TiGeCSi in P3m1 by PBEsol => a 3.626 Å, lattice parameter c 5.520 Å, volumetric mass density 4.243 g/cm³, average nearest-neighbor distance ⟨dNN⟩ 2.056 Å
hafnium tungsten oxide HfWO5 in Pmn2_1, -1% uniaxial strain along [001] by r2SCAN => a 3.851 Å, lattice parameter b 3.934 Å, lattice parameter c 13.07 Å, volumetric mass density 7.415 g/cm³, average nearest-neighbor distance ⟨dNN⟩ 1.886 Å, d_min(W–first shell) 1.762 Å